Calculated properties

triclinic C$_{24}$H$_{20}$O$_{10}$S$_2$ (P-1) by r²SCAN+rVV10 => hull distance 244 meV per atom, cohesive energy per atom 5.08 eV atom⁻¹, density 1.68 g/cc
triclinic Li$_4$Mn$_5$O$_{10}$ (P-1) by r²SCAN+U => hull distance 37 meV per atom, density 4.22 g/cc